Calculated properties

Q: What does r2SCAN+rVV10 give for Ba3Sb2O [Pbam] (temp. 300 K)?
A: The lattice thermal conductivity (a) is 1.1 W/(m K), the lattice thermal conductivity (b) is 0.88 W/(m K) and the lattice thermal conductivity (c) is 1.5 W/(m K).